WMoN2 (space group P3m1) was studied in PET-MAD-S 1.6 (machine-learned potential), where its atomic volume equals 11.8 Å³ per atom.

Within SevenNet-l3i5 (machine-learned potential), NiAg<sub>3</sub>Cu<sub>4</sub> (space group Cm) is found to have an atomic volume of 14.2 Å³ per atom.

Within PET-OMat-S (machine-learned potential), ordered ScTa<sub>0.5</sub>Nb<sub>0.5</sub>N<sub>2</sub> (space group P-6m2) is found to have an atomic volume of 10.9 Å³ per atom.

CoNiSi<sub>2</sub> (space group P4/mmm) was studied in GGA-PBEsol, where its atomic volume equals 10.6 Å³ per atom.